Simulation summary

LAK with a full core hole on r2SCAN geometries predicts that an O atom (neighbours Ga at 1.89 Å (which has 4 O), Zn at 2.00 Å (4 O), Zn at 2.04 Å (3 O), Zn at 2.11 Å (5 O); 2.8 Å from the defect) at an O vacancy (charge +2; the missing O was bonded to 1 Ga and 3 Zn; nearest metals Zn at 2.1 Å, Zn at 2.3 Å, Zn at 2.5 Å, Ga at 3.1 Å and Zn at 3.3 Å) in non-crystalline Ga-Zn oxide of metal composition Ga:Zn = 1:2 (remark: such values missed their lab check; a learned potential made the glass; includes a lasting rearrangement of the glass) has an O K-edge XAS onset shift vs. the same atom in the defect-free structure of 0.06 eV and a shift of the intensity-weighted mean energy of the O K-edge absorption vs. the same atom with the defect absent of 0.33 eV.

r2SCAN with half a core hole gives an O atom (neighbours Ga at 1.84 Å (which has 4 O), Ga at 1.91 Å (5 O), In at 2.22 Å (5 O); 2.49 Å from the defect) at an O vacancy (charge 0; the missing O was bonded to 1 In and 2 Ga; nearest metals Ga at 1.5 Å, In at 1.9 Å, Ga at 2.4 Å, Ga at 3.3 Å and Ga at 3.7 Å) in amorphous indium gallium zinc oxide with an atomic ratio of In:Ga:Zn = 2:3:1 (remark: such values missed their lab check; a learned potential made the glass) an O K-edge XAS onset shift vs. the same atom in the defect-free structure of -0.29 eV and a shift of the intensity-weighted mean energy of the O K-edge absorption vs. the same atom with the defect absent of -0.19 eV.

r2SCAN with a full core hole gives an O atom (neighbours Zn at 1.83 Å (which has 3 O), Ga at 1.86 Å (4 O), Ga at 1.91 Å (4 O); 3.4 Å from the defect) at an O vacancy (charge +2; the missing O was bonded to 2 In and 2 Zn; nearest metals Zn at 1.8 Å, In at 2.3 Å, In at 2.3 Å, Zn at 2.8 Å and Ga at 3.3 Å) in amorphous indium gallium zinc oxide with an atomic ratio of In:Ga:Zn = 1:1:2 (remark: such values missed their lab check; a learned potential made the glass) an O K-edge XAS onset shift vs. the same atom in the defect-free structure of 0.04 eV and a shift of the intensity-weighted mean energy of the O K-edge absorption vs. the same atom with the defect absent of 0.57 eV.

r2SCAN with a full core hole gives an O atom (of a hydroxyl; neighbours Zn at 1.99 Å (which has 5 O), Zn at 2.03 Å (4 O), Zn at 2.15 Å (5 O); H at 0.967 Å; 0.97 Å from the defect) at interstitial H (charge +1; as a hydroxyl; nearest metals Zn at 2.2 Å, Zn at 2.3 Å, Zn at 2.5 Å, Zn at 2.8 Å and Zn at 2.9 Å) in non-crystalline In-Zn oxide of metal composition In:Zn = 1:5 (remark: such values missed their lab check; a learned potential made the glass) an O K-edge XAS onset shift vs. the same atom in the defect-free structure of 0.64 eV and a shift of the intensity-weighted mean energy of the O K-edge absorption vs. the same atom with the defect absent of 0.78 eV.

r2SCAN with a full core hole predicts that an O atom (neighbours Ga at 1.81 Å (which has 4 O), Ga at 1.84 Å (5 O), Zn at 2.06 Å (4 O); 3.53 Å from the defect) at an O vacancy (charge 0; the missing O was bonded to 2 Ga and 1 Zn; nearest metals Ga at 1.4 Å, Ga at 1.6 Å, Zn at 2.4 Å, Ga at 3.1 Å and Ga at 3.3 Å) in non-crystalline Ga-Zn oxide of metal composition Ga:Zn = 2:1 (remark: such values missed their lab check; a learned potential made the glass) has an O K-edge XAS onset shift vs. the same atom in the defect-free structure of -0.42 eV and a shift of the intensity-weighted mean energy of the O K-edge absorption vs. the same atom with the defect absent of 0.33 eV.

r2SCAN with half a core hole predicts that an O atom (neighbours Ga at 1.81 Å (which has 4 O), In at 2.07 Å (5 O), In at 2.13 Å (6 O); 3.73 Å from the defect) at an O vacancy (charge 0; the missing O was bonded to 2 In, 1 Ga and 1 Zn; nearest metals Ga at 1.5 Å, In at 2.1 Å, In at 2.6 Å, Zn at 2.9 Å and Zn at 3.0 Å) in amorphous In-Ga-Zn oxide (In:Ga:Zn = 3:2:1) (remark: such values missed their lab check; a learned potential made the glass) has an O K-edge XAS onset shift vs. the same atom in the defect-free structure of -0.19 eV and a shift of the intensity-weighted mean energy of the O K-edge absorption vs. the same atom with the defect absent of 0.23 eV.

r2SCAN with half a core hole gives an O atom (of a hydroxyl; neighbours Zn at 1.99 Å (which has 4 O), In at 2.15 Å (6 O); H at 0.986 Å; 0.99 Å from the defect) at interstitial H (charge +1; as a hydroxyl; nearest metals Zn at 2.3 Å, Zn at 2.5 Å, In at 2.7 Å, Ga at 2.9 Å and Ga at 3.0 Å) in amorphous indium gallium zinc oxide with an atomic ratio of In:Ga:Zn = 2:2:1 (remark: such values missed their lab check; a learned potential made the glass; includes a lasting rearrangement of the glass) an O K-edge XAS onset shift vs. the same atom in the defect-free structure of 1.39 eV and a shift of the intensity-weighted mean energy of the O K-edge absorption vs. the same atom with the defect absent of 1.49 eV.

r2SCAN with a full core hole gives an O atom (neighbours In at 2.00 Å (which has 6 O), In at 2.10 Å (6 O), In at 2.10 Å (5 O); 3.4 Å from the defect) at an O vacancy (charge 0; the missing O was bonded to 2 In and 2 Zn; nearest metals Zn at 1.6 Å, In at 1.7 Å, In at 2.4 Å, Zn at 2.4 Å and Zn at 3.7 Å) in amorphous indium gallium zinc oxide with an atomic ratio of In:Ga:Zn = 2:1:3 (remark: such values missed their lab check; a learned potential made the glass) an O K-edge XAS onset shift vs. the same atom in the defect-free structure of -0.38 eV and a shift of the intensity-weighted mean energy of the O K-edge absorption vs. the same atom with the defect absent of 0.02 eV.